Simulation summary

CsKZnSn (P21/m) by DFT-r2SCAN => electron density-of-states effective mass 1.6 m₀, CB effective density of states at 300 K 5e+19 cm^-3, splitting between the lowest and second-lowest conduction bands 0.86 eV, hole effective mass m_p* 0.86 m₀, hole DOS effective mass 0.88 m₀, effective valence band density of states (300 K) 2.1e+19 cm^-3
Tl3Mn2Br3Cl4 (Immm, no. 71) by r²SCAN+U+rVV10 => electron density-of-states effective mass 1.2 m₀, CB effective density of states at 300 K 3.2e+19 cm^-3, energy separation to the next conduction band of the same spin 0.21 eV, hole effective mass m_p* 2.4 m₀, hole DOS effective mass 4.0 m₀, effective valence band density of states (300 K) 2e+20 cm^-3
langasite-type Ca3Ga3NbSi2O14 by DFT-r2SCAN => electron density-of-states effective mass 3.1 m₀, CB effective density of states at 300 K 1.4e+20 cm^-3, splitting between the lowest and second-lowest conduction bands 0.40 eV, hole effective mass m_p* 8.3 m₀, hole DOS effective mass 15 m₀, effective valence band density of states (300 K) 1.4e+21 cm^-3
SrAg2SiS4 (I222) by DFT-r2SCAN => electron density-of-states effective mass 0.31 m₀, CB effective density of states at 300 K 4.3e+18 cm^-3, splitting between the lowest and second-lowest conduction bands 1.33 eV, hole effective mass m_p* 0.45 m₀, hole DOS effective mass 0.46 m₀, effective valence band density of states (300 K) 7.8e+18 cm^-3
S (C2221) by r²SCAN+rVV10 => electron density-of-states effective mass 1.4 m₀, CB effective density of states at 300 K 4.2e+19 cm^-3, splitting between the lowest and second-lowest conduction bands 0.19 eV, hole effective mass m_p* 0.98 m₀, hole DOS effective mass 1.7 m₀, effective valence band density of states (300 K) 5.4e+19 cm^-3
CsLaGeI6 (P312) by r²SCAN+rVV10 => electron density-of-states effective mass 2.5 m₀, CB effective density of states at 300 K 9.8e+19 cm^-3, splitting between the lowest and second-lowest conduction bands 0.09 eV, hole effective mass m_p* 5.4 m₀, hole DOS effective mass 5.7 m₀, effective valence band density of states (300 K) 3.4e+20 cm^-3
CaSbO2At (Cmcm, no. 63) by DFT-r2SCAN => electron density-of-states effective mass 0.91 m₀, CB effective density of states at 300 K 2.2e+19 cm^-3, splitting between the lowest and second-lowest conduction bands 0.30 eV, hole effective mass m_p* 0.60 m₀, hole DOS effective mass 4.0 m₀, effective valence band density of states (300 K) 2e+20 cm^-3
C14H12O5S (P-1, no. 2) by r²SCAN+rVV10 => electron density-of-states effective mass 13 m₀, CB effective density of states at 300 K 1.1e+21 cm^-3, splitting between the lowest and second-lowest conduction bands 0.02 eV, hole effective mass m_p* 27 m₀, hole DOS effective mass 11 m₀, effective valence band density of states (300 K) 9.5e+20 cm^-3
Li5Mn2CrO8 (C2/m, no. 12) by r²SCAN+U => electron density-of-states effective mass 6.2 m₀, CB effective density of states at 300 K 3.9e+20 cm^-3, energy separation to the next conduction band of the same spin 0.01 eV, hole effective mass m_p* 12 m₀, hole DOS effective mass 11 m₀, effective valence band density of states (300 K) 9.2e+20 cm^-3
RbBiMnTe3 (P21/m) by r²SCAN+rVV10 => electron density-of-states effective mass 0.97 m₀, CB effective density of states at 300 K 2.4e+19 cm^-3, energy separation to the next conduction band of the same spin 0.17 eV, hole effective mass m_p* 1.2 m₀, hole DOS effective mass 2.6 m₀, effective valence band density of states (300 K) 1e+20 cm^-3
GdI3 (R-3, no. 148) by r²SCAN+rVV10 => electron density-of-states effective mass 46 m₀, CB effective density of states at 300 K 7.8e+21 cm^-3, energy separation to the next conduction band of the same spin 0.01 eV, hole effective mass m_p* 1.1 m₀, hole DOS effective mass 1.7 m₀, effective valence band density of states (300 K) 5.5e+19 cm^-3
CsSc3F10 (Pmma, no. 51) by DFT-r2SCAN => electron density-of-states effective mass 2.4 m₀, CB effective density of states at 300 K 9.2e+19 cm^-3, splitting between the lowest and second-lowest conduction bands 0.09 eV, hole effective mass m_p* 4.4 m₀, hole DOS effective mass 11 m₀, effective valence band density of states (300 K) 8.8e+20 cm^-3
NaLi2AsI6 (R3) by r²SCAN+rVV10 => electron density-of-states effective mass 9.7 m₀, CB effective density of states at 300 K 7.6e+20 cm^-3, splitting between the lowest and second-lowest conduction bands 0.00 eV, hole effective mass m_p* 2.2 m₀, hole DOS effective mass 5.6 m₀, effective valence band density of states (300 K) 3.3e+20 cm^-3
SnN2F4 (P-1) by r²SCAN+rVV10 => electron density-of-states effective mass 1.9 m₀, CB effective density of states at 300 K 6.6e+19 cm^-3, splitting between the lowest and second-lowest conduction bands 3.51 eV, hole effective mass m_p* 6.2 m₀, hole DOS effective mass 9.9 m₀, effective valence band density of states (300 K) 7.8e+20 cm^-3
Na4Au2BiAs (Amm2) by DFT-r2SCAN => electron density-of-states effective mass 0.41 m₀, CB effective density of states at 300 K 6.5e+18 cm^-3, splitting between the lowest and second-lowest conduction bands 0.23 eV, hole effective mass m_p* 0.28 m₀, hole DOS effective mass 1.5 m₀, effective valence band density of states (300 K) 4.7e+19 cm^-3
PbLa3VO8 (Cmcm, no. 63) by DFT-r2SCAN => electron density-of-states effective mass 6.9 m₀, CB effective density of states at 300 K 4.6e+20 cm^-3, splitting between the lowest and second-lowest conduction bands 0.00 eV, hole effective mass m_p* 4.1 m₀, hole DOS effective mass 8.6 m₀, effective valence band density of states (300 K) 6.3e+20 cm^-3
K2Tl2MnCl6 (C2/m, no. 12) by r²SCAN+U+rVV10 => electron density-of-states effective mass 1.8 m₀, CB effective density of states at 300 K 6.2e+19 cm^-3, energy separation to the next conduction band of the same spin 0.08 eV, hole effective mass m_p* 4.0 m₀, hole DOS effective mass 4.2 m₀, effective valence band density of states (300 K) 2.2e+20 cm^-3
HgNi2F6 (P-31m, no. 162) by r²SCAN+U => electron density-of-states effective mass 0.52 m₀, CB effective density of states at 300 K 9.3e+18 cm^-3, energy separation to the next conduction band of the same spin 2.56 eV, hole effective mass m_p* 3.8 m₀, hole DOS effective mass 5.8 m₀, effective valence band density of states (300 K) 3.5e+20 cm^-3
CsNaMnCl6 (P312, no. 149) by r²SCAN+U+rVV10 => electron density-of-states effective mass 7.1 m₀, CB effective density of states at 300 K 4.7e+20 cm^-3, energy separation to the next conduction band of the same spin 0.01 eV, separation between the spin-up and spin-down conduction band minima 1.75 eV, hole effective mass m_p* 26 m₀, hole DOS effective mass 24 m₀
AgPbF4 (I4/mcm) by DFT-r2SCAN => electron density-of-states effective mass 2.7 m₀, CB effective density of states at 300 K 1.1e+20 cm^-3, energy separation to the next conduction band of the same spin 0.05 eV, hole effective mass m_p* 4.0 m₀, hole DOS effective mass 6.0 m₀, effective valence band density of states (300 K) 3.7e+20 cm^-3
Fr4ZrSe4 (I-42m, no. 121) by r²SCAN+rVV10 => electron density-of-states effective mass 0.43 m₀, CB effective density of states at 300 K 7e+18 cm^-3, splitting between the lowest and second-lowest conduction bands 0.46 eV, hole effective mass m_p* 2.5 m₀, hole DOS effective mass 5.0 m₀, effective valence band density of states (300 K) 2.8e+20 cm^-3
Ca4Ru6O19 (I23, no. 197) by DFT-r2SCAN => electron density-of-states effective mass 3.0 m₀, CB effective density of states at 300 K 1.3e+20 cm^-3, energy separation to the next conduction band of the same spin 0.10 eV, hole effective mass m_p* 10 m₀, hole DOS effective mass 13 m₀, effective valence band density of states (300 K) 1.2e+21 cm^-3
Cs2CoBr2F2 (C2/m, no. 12) by r²SCAN+U+rVV10 => electron density-of-states effective mass 15 m₀, CB effective density of states at 300 K 1.5e+21 cm^-3, energy separation to the next conduction band of the same spin 0.42 eV, separation between the spin-up and spin-down conduction band minima 1.13 eV, hole effective mass m_p* 11 m₀, hole DOS effective mass 8.6 m₀
C6H4CdN2O4S3 (P212121) by r²SCAN+rVV10 => electron density-of-states effective mass 12 m₀, CB effective density of states at 300 K 1e+21 cm^-3, splitting between the lowest and second-lowest conduction bands 0.00 eV, hole effective mass m_p* 5.4 m₀, hole DOS effective mass 5.0 m₀, effective valence band density of states (300 K) 2.8e+20 cm^-3